When NiGeC [F-43m] is calculated with MACE-MPA-0 (machine-learned potential) (remark: doubtful: the cell is unstable against strain in DFT), the c11 is 96.30 GPa, the c12 is 147.9 GPa and the c44 is -1380 GPa. When Ga4P2AsSb [R3m] is calculated with DFT (PBEsol) (remark: doubtful: the cell is unstable against strain in DFT), the c11 is 74.37 GPa, the c12 is 94.97 GPa, the c13 is 33.99 GPa, the c33 is 142.4 GPa and the c44 is 35.72 GPa.